DFT results

1. ordered CsMg0.5Hg0.5F3 [Fm-3m]: HSE formation energy from the elements -2.70 eV per atom
2. CrPt6Ge [Fm-3m]: GGA-PBE formation energy from the elements -0.24 eV per atom
3. Tl2Lu2CdTe5 [P3m1]: GGA-PBE formation energy from the elements -0.87 eV per atom
4. CsCl-type PdBe: GGA-PBE formation energy from the elements -0.58 eV per atom
5. Ca2NI [R-3m]: r²SCAN formation energy from the elements -1.38 eV per atom
6. NaTl2WF6 [Fm-3m]: r²SCAN formation energy from the elements -2.32 eV per atom
7. IrTeI [P6_3mc]: r2SCAN+rVV10 formation energy from the elements -0.20 eV per atom
8. LiMnF4 [C2/m]: r²SCAN formation energy from the elements -2.98 eV per atom